According to PBEsol, the CaLa2ThN4 (100) surface (I4/mmm, tetragonal) (t_film = 5.1 Å) has an ionization potential (IP) of 2.61 eV.